DFT results

PBEsol predicts that hexagonal AlC<sub>2</sub>Mo<sub>4</sub>Zn [P-6m2, No. 187] has a near-Fermi-level density of states (DOS, window half-width ≈ 0.2 eV) of 0.496 states/eV per atom, an arithmetic mean of the Voigt and Reuss shear moduli of 120.0 GPa, an E<sub>VRH</sub> of 301.1 GPa, an elastic constant C<sub>11</sub> of 356.3 GPa, an elastic constant C<sub>12</sub> of 99.60 GPa and an elastic constant C<sub>13</sub> of 154.3 GPa.

r2SCAN gives tetragonal InTi<sub>3</sub>Zn<sub>2</sub> [P4/mmm, No. 123] a near-Fermi-level density of states (DOS, window half-width ≈ 0.2 eV) of 1.010 states/eV per atom.

r2SCAN+SOC predicts that tetragonal F<sub>5</sub>PdRb<sub>2</sub> [P4/mmm, No. 123] has a near-Fermi-level density of states (DOS, window half-width ≈ 0.2 eV) of 0.068 states/eV per atom.

HSE06 predicts that rhombohedral AlCMo<sub>2</sub> [R-3m, No. 166] has a near-Fermi-level density of states (DOS, window half-width ≈ 0.2 eV) of 0.819 states/eV per atom and a ⟨v<sub>F</sub>⟩ of 3.760 10⁵ m/s.

PBEsol predicts that LiMgPdSn [F-43m] has a near-Fermi-level density of states (DOS, window half-width ≈ 0.2 eV) of 0.268 states/eV per atom, a ⟨v<sub>F</sub>⟩ of 9.809 10⁵ m/s, a polarization-averaged intraband plasma energy of 6.447 eV and a directionally averaged resistivity–mean free path product of 11.90 10⁻¹⁶ Ω m².

r2SCAN-L gives B2 AlIr (+2.25% equibiaxial strain in (110)) a near-Fermi-level density of states (DOS, window half-width ≈ 0.2 eV) of 0.330 states/eV per atom, a ⟨v<sub>F</sub>⟩ of 3.541 10⁵ m/s, a strain energy E<sub>s</sub> of 15.93 meV atom⁻¹ and a mean biaxial stress (tension positive) of 8.147 GPa.

r2SCAN+SOC gives tetragonal AuCa<sub>4</sub>Cu [I422, No. 97] a near-Fermi-level density of states (DOS, window half-width ≈ 0.2 eV) of 0.677 states/eV per atom.

HSE06 predicts that BaAu2Sn2 [I4/mmm] (+4.5% shear strain between [110] and [001]) has a near-Fermi-level density of states (DOS, window half-width ≈ 0.2 eV) of 0.389 states/eV per atom, a strain energy E<sub>s</sub> of 4.724 meV atom⁻¹ and a shear stress τ of 1.321 GPa.

HSE06 gives rhombohedral GeSc<sub>2</sub>Te [R3m, No. 160] a near-Fermi-level density of states (DOS, window half-width ≈ 0.2 eV) of 0.119 states/eV per atom.

LDA gives hexagonal NbRu<sub>2</sub> [P6<sub>3</sub>/mmc, No. 194] a near-Fermi-level density of states (DOS, window half-width ≈ 0.2 eV) of 1.011 states/eV per atom.

LDA gives 1T-SiTe<sub>2</sub> (under uniaxial strain of -2% in the [11-20] direction) a near-Fermi-level density of states (DOS, window half-width ≈ 0.2 eV) of 0.459 states/eV per atom and a ⟨v<sub>F</sub>⟩ of 5.427 10⁵ m/s.

MS2 gives tetragonal AlCo<sub>2</sub>W [P4/mmm, No. 123] a near-Fermi-level density of states (DOS, window half-width ≈ 0.2 eV) of 0.295 states/eV per atom and a ⟨v<sub>F</sub>⟩ of 5.818 10⁵ m/s.

LDA (VWN) gives tetragonal Ir<sub>2</sub>RhTa [P4/mmm, No. 123] (with the lattice vectors of TaRhNi<sub>2</sub>) a near-Fermi-level density of states (DOS, window half-width ≈ 0.2 eV) of 0.348 states/eV per atom and a ⟨v<sub>F</sub>⟩ of 6.948 10⁵ m/s.

PBEsol gives cubic CdPd<sub>4</sub>Sc [F-43m, No. 216] (with the lattice vectors of ScCdNi<sub>4</sub>) a near-Fermi-level density of states (DOS, window half-width ≈ 0.2 eV) of 0.305 states/eV per atom.

vdW-DF-C09 gives orthorhombic C<sub>3</sub>HfMoTi [Imm2, No. 44] a near-Fermi-level density of states (DOS, window half-width ≈ 0.2 eV) of 0.328 states/eV per atom.

HSE06 gives tetragonal CrV<sub>7</sub> [I4/mmm, No. 139] a near-Fermi-level density of states (DOS, window half-width ≈ 0.2 eV) of 1.178 states/eV per atom.